At the DFT-r2SCAN level, orthorhombic Pd5Al3 in #65 (same cell size and shape as Ni5Al3) shows a mean distance to the closest neighbouring atom of 2.423 Å and an average distance from the Pd site to the atoms in its nearest-neighbour shell of 2.546 Å.

According to PET-MAD-S 1.6 (machine-learned potential), Fr2K3Cl5 in C2/m has a G_VRH of 6.44 GPa, an aggregate Young's modulus Y (VRH) of 16.87 GPa, a ν_VRH of 0.309, an isotropic aggregate VP of 2.673 km s⁻¹, a transverse sound velocity vt of the polycrystalline aggregate of 1.405 km s⁻¹ and a Debye temperature from elastic constants of 139.5 K.

At the HISS level, rhombohedral In3Te4 in #166 (+1% biaxial strain parallel to (0001), zero out-of-plane strain) shows a calculated energy band gap of 0.00 eV.

According to DFT-PBEsol, trigonal In3GaAl2Sb6 in #156 has a mean atomic volume of 31.7 A^3/atom.

At the DFT-r2SCAN level, monoclinic Ta10CoIr in #12 shows a density of 16.77 g/cm3, a mean distance to the closest neighbouring atom of 2.765 Å, a unit-cell parameter a of 9.088 Å, a unit cell dimension b of 9.073 Å, a cell parameter along the c axis of 5.444 Å and a lattice angle β of the conventional cell of 114.6 degrees.

At the DFT-PBEsol level, orthorhombic GaIn4P2As3 in #44 shows an enthalpy of formation of -0.21 eV atom⁻¹.

At the DFT-PBEsol level, SrYGa in P4/nmm (remark: doubtful) shows a 300 K lattice-scattering resistivity in the basal plane of 74.40 uOhm cm, an e-ph resistivity at 300 K (I ∥ c) of 113.5 uOhm cm, an electron-phonon coupling parameter of 0.291 and an electron mean free path λ (300 K) of 5.591 nm.

At the DFT-PBEsol level, orthorhombic CoPtGeSi in #26 shows a Debye temperature from elastic constants of 400.2 K.

According to BEEF-vdW, WMo2Cr in F-43m (-2.25% biaxial strain in the (001) plane) (remark: without LO-TO splitting) has a top zone-centre optical mode of 276 cm-1.

According to DFT-r2SCAN, Ba2LaTaO6 in P21/c (remark: without LO-TO splitting) has a top zone-centre optical mode of 783 cm-1.

At the DFT-r2SCAN level, rhombohedral MgCr2SnO6 in #146 (remark: without LO-TO splitting) shows a top zone-centre optical mode of 656 cm-1.

According to HSE12s, L12 Ni3Fe has a calculated energy band gap of 0.00 eV.

According to PET-MAD-S 1.6 (machine-learned potential), MoNAs in Cmc21 has an enthalpy of formation of -0.13 eV atom⁻¹.

According to DFT-HSE06, orthorhombic MgCd2Zn2S5 in #44 ((001) biaxial strain, ε = -0.5%) has a calculated energy band gap of 2.75 eV.

According to r2SCAN+SOC, tetragonal Ir2InGa in #123 has a density of states N(E) averaged over approximately EF ± 0.2 eV of 0.295 states/eV per atom.

According to DFT-PBEsol, hexagonal Zr3ZnPtNiAl3 in #174 has a C44 of 106.6 GPa, a ν_VRH of 0.288, an isotropic aggregate VP of 5.637 km s⁻¹, a transverse sound velocity vt of the polycrystalline aggregate of 3.077 km s⁻¹ and a Debye temperature from elastic constants of 399.9 K.